DFT results

Compound; Space group; Functional; Remark; WMoTe4–NbMoTe4 mixing energy (P-6m2 endmembers as reference) [meV/atom]
NbWMo2Te8; #187; rVV10; doubtful: the cell and its end members may not have kept one structure; 2.025